Simulation summary

Gd₂AuGe (space group Amm2) by r²SCAN -> plasma frequency 2.77 eV, rms Fermi velocity 3.53 ×10⁵ m/s, resistivity times mean free path 25.0 ×10⁻¹⁶ Ω m², lowest plasma frequency 2.06 eV, highest plasma frequency 3.41 eV, resistivity times mean free path along best axis 19.7 ×10⁻¹⁶ Ω m²
Ca₃V₂Cu₂P₄ (space group P3̄m1) by r²SCAN -> plasma frequency 2.34 eV, rms Fermi velocity 3.49 ×10⁵ m/s, resistivity times mean free path 34.3 ×10⁻¹⁶ Ω m², lowest plasma frequency 0.15 eV, highest plasma frequency 2.86 eV, resistivity times mean free path along best axis 22.9 ×10⁻¹⁶ Ω m²
Y₆Ir₂Ga (space group Immm) by r²SCAN -> plasma frequency 1.61 eV, rms Fermi velocity 1.94 ×10⁵ m/s, resistivity times mean free path 40.6 ×10⁻¹⁶ Ω m², lowest plasma frequency 1.53 eV, highest plasma frequency 1.76 eV, resistivity times mean free path along best axis 33.2 ×10⁻¹⁶ Ω m²
SrRh₂As₂ (space group P4/nmm) by r²SCAN -> plasma frequency 4.08 eV, rms Fermi velocity 4.85 ×10⁵ m/s, resistivity times mean free path 15.2 ×10⁻¹⁶ Ω m², lowest plasma frequency 2.50 eV, highest plasma frequency 4.68 eV, resistivity times mean free path along best axis 11.4 ×10⁻¹⁶ Ω m²